DFT results

When Mo$_2$BGa in P6$_3$/mmc is calculated with PET-OMat-S (machine-learned potential), the energy of formation is -0.23 eV/atom.
When potassium niobium fluoride (K$_2$NbF$_4$) in I4/mmm is calculated with DFT-r2SCAN, the energy of formation is -2.46 eV/atom.
We ran DFT-HSE06 on the Hf-V-Mn compound Hf$_2$V$_3$Mn in R$\bar{3}$m and found that its energy of formation is 0.17 eV/atom.
We ran optPBE-vdW on Ti$_3$Se$_4$Te$_2$ in P3m1 and found that its energy of formation is -1.01 eV/atom.
We ran r2SCAN+D3(BJ) on ordered Ga$_{0.5}$Al$_{1.5}$NP in P3m1 (remark: doubtful: it includes the strain energy of another functional's geometry) and found that its energy of formation is -0.66 eV/atom.
When the Ti-Ru-Pd compound Ti$_4$RuPd in P4/mmm is calculated with PET-OMat-S (machine-learned potential), the energy of formation is -0.48 eV/atom.
When Zn3HgS4 in P-43m is calculated with PET-OMat-S (machine-learned potential), the energy of formation is -0.63 eV/atom.
When Mn$_2$SiMoC$_4$ in P3m1 is calculated with mBEEF, the energy of formation is 0.32 eV/atom.
We ran r2SCAN-L on hafnium vanadium sulfide (HfV$_3$S$_6$) in R$\bar{3}$ (remark: doubtful: it includes the strain energy of another functional's geometry) and found that its energy of formation is -1.09 eV/atom.
We ran SevenNet-l3i5 (machine-learned potential) on the Ti-Ta-Mo compound TiTa$_2$Mo$_3$ in Cmm2 and found that its energy of formation is -0.07 eV/atom.
When yttrium bismuth oxide (YBiO$_3$) in R3c is calculated with DFT-PBEsol, the energy of formation is -2.42 eV/atom.
We ran PET-OMat-S (machine-learned potential) on the Sc-Pd-Ni compound ScPdNi$_4$ in F$\bar{4}$3m and found that its energy of formation is -0.38 eV/atom.
When nickel tin telluride (NiSnTe$_2$) in R$\bar{3}$m is calculated with DFT-PBEsol, the energy of formation is -0.15 eV/atom.
We ran BLYP on ZnSr$_2$TeO$_6$ in C2/m (remark: doubtful: it includes the strain energy of another functional's geometry) and found that its energy of formation is -1.91 eV/atom.
We ran DFT-r2SCAN on sodium gold hydride (Na$_2$AuH$_5$) in I4mm and found that its energy of formation is -0.15 eV/atom.
When the Ti-Al compound Ti$_4$Al$_3$ in P6/mmm is calculated with SCAN, the energy of formation is -0.39 eV/atom.